monoclinic HfO2, N_O-Zr_Hf complex, charge +2, spin 1/2, on the O site with 3 Hf at a mean 2.08 Å, about C1 symmetry, nucleus: O with 1 Zr at 2.07 Å and 2 Hf at 2.08 to 2.15 Å, 2.62 Å from the atom with the most spin / HSE06 / isotropic hyperfine parameter a for ¹⁷O -5.05 MHz / ¹⁷O dipolar hyperfine coupling T (A∥ = a_iso + 2T) -5.16 MHz / ¹⁷O quadrupolar coupling constant CQ 0.73 MHz / electric field gradient asymmetry parameter 0.78 / site spin magnetisation (Voronoi-cell integration) 0.031 electrons / local s-channel spin population (PAW-sphere projection) 0.001 electrons
α-Al2O3 (R-3c), interstitial Ni, charge -1, spin 1/2, about C1 symmetry, nucleus: O with 4 Al at 1.81 to 2.01 Å and 1 Ni at 2.22 Å, 2.22 Å from the atom with the most spin / HSE06 (remark: this charge is never the stable one) / isotropic hyperfine parameter a for ¹⁷O -206 MHz / ¹⁷O dipolar hyperfine coupling T (A∥ = a_iso + 2T) -10.8 MHz / ¹⁷O quadrupolar coupling constant CQ 1.29 MHz / electric field gradient asymmetry parameter 0.88 / site spin magnetisation (Voronoi-cell integration) 0.088 electrons / local s-channel spin population (PAW-sphere projection) 0.021 electrons